First-principles data

compound  symmetry  case  theory  remark  result
Ti<sub>3</sub>Pt<sub>3</sub>Ge<sub>2</sub>Si  P3m1, no. 156  (11-20)-oriented surface, 6.3 Å film  DFT (PBE)  -  mean distance to the nearest neighbour 2.513 Å; distance between the film's outermost nuclei 4.550 Å; shortest distance between two atoms 2.421 Å
W<sub>4</sub>Mo  -  (100) surface slab, about 13 Å thick ({211} on the underlying cubic axes), with Nb for the outermost W  DFT (PBEsol)  -  mean distance to the nearest neighbour 2.664 Å; height between the outermost atoms 11.39 Å; distance from a replaced site to the nearest atom of the rest of the film 2.588 Å
HfSi  -  (100) film, about 14 Å thick, with Ti for the outermost Hf  DFT (PBEsol)  -  mean distance to the nearest neighbour 2.535 Å; height between the outermost atoms 11.67 Å; distance from a replaced site to the nearest atom of the rest of the film 2.486 Å
NaBiSSe  Pmn2<sub>1</sub>, no. 31  (100)-oriented surface, 8.4 Å film  DFT (PBE)  -  mean distance to the nearest neighbour 2.810 Å; distance between the film's outermost nuclei 6.689 Å; shortest distance between two atoms 2.694 Å
BaCd<sub>2</sub>Sb<sub>2</sub>  P-3m1, no. 164  (10-11)-oriented surface, 3.7 Å film  DFT (PBEsol)  -  mean distance to the nearest neighbour 2.918 Å; distance between the film's outermost nuclei 1.077 Å; shortest distance between two atoms 2.799 Å
wurtzite indium(III) phosphide  P6<sub>3</sub>mc, no. 186  (10-10)-oriented surface, 10.8 Å film  DFT (PBEsol)  -  mean distance to the nearest neighbour 2.506 Å; distance between the film's outermost nuclei 8.930 Å; shortest distance between two atoms 2.446 Å
ordered BiSbSe₀.₅S₀.₅Te₂  -  ultrathin sheet  r2SCAN meta-GGA  -  mean distance to the nearest neighbour 2.972 Å; height between the outermost atoms 7.093 Å; lattice constant a 4.234 Å; lattice constant b 7.359 Å; mean distance from Se to its 6 nearest neighbours 3.041 Å; mean distance from S to its 6 nearest neighbours 3.012 Å
CaHfSi2  Amm2  (010) surface, 6.0 Å film  DFT-LDA  -  mean distance to the nearest neighbour 2.594 Å; distance between the film's outermost nuclei 4.619 Å; shortest distance between two atoms 2.366 Å
Cd<sub>4</sub>HgTe<sub>5</sub>  R3m, no. 160  (11-20)-oriented surface, 6.9 Å film  DFT (PBEsol)  -  mean distance to the nearest neighbour 2.771 Å; distance between the film's outermost nuclei 5.023 Å; shortest distance between two atoms 2.757 Å
Bi<sub>2</sub>Te<sub>2</sub>S  R-3m, no. 166  free-standing 2D crystal, 1 layer  PBE+D3(BJ)  -  mean distance to the nearest neighbour 3.006 Å; height between the outermost atoms 7.070 Å; lattice constant a 4.218 Å
TiNbSi<sub>4</sub>  F222, no. 22  (110)-oriented surface, 6.2 Å film  DFT (PBEsol)  -  mean distance to the nearest neighbour 2.439 Å; distance between the film's outermost nuclei 5.551 Å; shortest distance between two atoms 2.367 Å
InAlPAs  Cc  (010) surface, 12.2 Å film  DFT (PBEsol)  -  mean distance to the nearest neighbour 2.425 Å; distance between the film's outermost nuclei 10.95 Å; shortest distance between two atoms 2.332 Å
Ta2NbC3  P-3m1  (10-10) surface, 8.1 Å film  DFT-LDA  -  mean distance to the nearest neighbour 2.061 Å; distance between the film's outermost nuclei 6.900 Å; shortest distance between two atoms 1.982 Å
B2 nickel monoaluminide  Pm-3m, no. 221  (110)-oriented surface, 14.2 Å film  DFT (PBEsol)  -  mean distance to the nearest neighbour 2.450 Å; distance between the film's outermost nuclei 12.30 Å; shortest distance between two atoms 2.390 Å
InZrCN  P4/mmm  (110) surface, 4.6 Å film  DFT (PBE)  -  mean distance to the nearest neighbour 2.167 Å; distance between the film's outermost nuclei 2.553 Å; shortest distance between two atoms 2.018 Å
Mg5Pb  P-62m  (10-10) surface, 19.3 Å film  DFT (PBEsol)  -  mean distance to the nearest neighbour 3.140 Å; distance between the film's outermost nuclei 17.59 Å; shortest distance between two atoms 3.042 Å
Mg2Ge3O8  C2/m  (100) surface, 14.6 Å film  r2SCAN meta-GGA  -  mean distance to the nearest neighbour 1.886 Å; distance between the film's outermost nuclei 12.74 Å; shortest distance between two atoms 1.849 Å
MgAlB<sub>4</sub>  Immm, no. 71  (100)-oriented surface, 4.6 Å film  r2SCAN meta-GGA  -  mean distance to the nearest neighbour 1.908 Å; distance between the film's outermost nuclei 3.604 Å; shortest distance between two atoms 1.631 Å
Ta2NbN3  P-62c  (10-10) surface, 4.5 Å film  DFT (PBEsol)  -  mean distance to the nearest neighbour 2.002 Å; distance between the film's outermost nuclei 3.385 Å; shortest distance between two atoms 1.984 Å
WP2  Cmc21  (010) surface, 11.1 Å film  DFT (PBEsol)  -  mean distance to the nearest neighbour 2.274 Å; distance between the film's outermost nuclei 10.16 Å; shortest distance between two atoms 2.145 Å
Li2CrF6  P42/mnm  (100) surface, 9.1 Å film  DFT (PBEsol)  -  mean distance to the nearest neighbour 1.808 Å; distance between the film's outermost nuclei 9.021 Å; shortest distance between two atoms 1.705 Å
CuZnS<sub>2</sub>  P3m1, no. 156  (11-20)-oriented surface, 3.8 Å film  DFT (PBE)  -  mean distance to the nearest neighbour 2.197 Å; distance between the film's outermost nuclei 2.459 Å; shortest distance between two atoms 2.137 Å
LiFeP  P4/nmm  (100) surface, 5.5 Å film  DFT (PBEsol)  doubtful  mean distance to the nearest neighbour 2.301 Å; distance between the film's outermost nuclei 3.726 Å; shortest distance between two atoms 2.136 Å
ZnSiAsSb  -  (11-20) surface slab, about 8 Å thick (on the ordered crystal's own axes), with Bi for the outermost As  DFT (PBEsol)  -  mean distance to the nearest neighbour 2.467 Å; height between the outermost atoms 7.648 Å; distance from a replaced site to the nearest atom of the rest of the film 2.537 Å
RuNi  P4/mmm, no. 123  (110)-oriented surface, 12.8 Å film  DFT (PBE)  -  mean distance to the nearest neighbour 2.544 Å; distance between the film's outermost nuclei 10.87 Å; shortest distance between two atoms 2.503 Å
zirconium titanate  C2/m, no. 12  (100)-oriented surface, 15.2 Å film  DFT (PBEsol)  -  mean distance to the nearest neighbour 1.963 Å; distance between the film's outermost nuclei 14.09 Å; shortest distance between two atoms 1.902 Å
D023 zirconium trialuminide  -  (100)-oriented surface, 8.0 Å film  DFT (PBEsol)  -  mean distance to the nearest neighbour 2.815 Å; distance between the film's outermost nuclei 6.277 Å; shortest distance between two atoms 2.778 Å
PdNiSi<sub>2</sub>  P2<sub>1</sub>/m, no. 11  (010)-oriented surface, 3.4 Å film  DFT (PBE)  -  mean distance to the nearest neighbour 2.229 Å; distance between the film's outermost nuclei 1.506 Å; shortest distance between two atoms 2.187 Å
sodium thallide  -  (110) surface slab, about 8 Å thick, with La for the outermost Na  DFT (PBE)  -  mean distance to the nearest neighbour 3.331 Å; height between the outermost atoms 5.562 Å; distance from a replaced site to the nearest atom of the rest of the film 3.331 Å
InGaNAs  R3m  (11-20) surface, 5.6 Å film  DFT-LDA  -  mean distance to the nearest neighbour 2.058 Å; distance between the film's outermost nuclei 4.525 Å; shortest distance between two atoms 1.830 Å
In<sub>2</sub>SeS  P3m1, no. 156  free-standing 2D crystal, 4 layers  PBE+D3(BJ)  -  mean distance to the nearest neighbour 2.598 Å; height between the outermost atoms 29.81 Å; mean spacing of the layers 8.180 Å
HfO2  P42/nmc  (100) surface, 8.9 Å film  DFT (PBEsol)  doubtful  mean distance to the nearest neighbour 2.038 Å; shortest distance between two atoms 1.991 Å